## metal-insulator-metal stack of amorphous HfO2 and amorphous SiO2 with TiN(001) electrodes (oxygen excess of 1.7 nm⁻²), O atom (bonded to 1 Ti at 2.06 Å, 2 Hf at 2.14 to 2.21 Å and 1 La at 2.48 Å; bonded to the added La; 2.1 Å into the amorphous HfO2 from the electrode's outer plane) at La on Hf's site (2.9 Å into the amorphous HfO2 from the electrode's outer plane) in a stack
PBEsol ΔSCF on r2SCAN geometries results
remark: atoms' shifts narrowly missed their lab check; one small model of the interface; includes a wider rearrangement of the stack; the shift's zero is unsure by a few tenths of an eV
O 1s core-level shift relative to the mean binding energy 3 to 5.5 Å from the metal in defect-free amorphous HfO2: -0.58 eV
initial-state part of the O 1s XPS chemical shift, measured from the mean line position 3–5.5 Å away from the metal in amorphous HfO2 with the defect absent: -0.28 eV
final-state contribution to the O 1s core-level shift relative to the average line 3 to 5.5 Å from the metal in defect-free amorphous HfO2: -0.30 eV